First-principles data

Within r2SCAN+U, monoclinic Ba<sub>2</sub>Nd<sub>2</sub>Co<sub>4</sub>O<sub>11</sub> [P2/m] is found to have a K<sub>0</sub> of 145 GPa. YbNiO<sub>3</sub> perovskite [P2<sub>1</sub>/c] was studied in r2SCAN+U, where its K<sub>0</sub> equals 195 GPa.